First-principles data

FePd2O6 (P-31m), sheet, 2 layers by HSE06 → largest atomic spin magnetic moment 2.268 Bohr magnetons
CuCo2As2O8 (P-1), (001) surface, 6.2 Å film by PBEsol → largest atomic spin magnetic moment 2.540 Bohr magnetons
BaCoTe2O8 (C2/m) by PBEsol+U → largest atomic spin magnetic moment 2.725 Bohr magnetons
EuCl2 (Pnma) by TASK → largest atomic spin magnetic moment 6.630 Bohr magnetons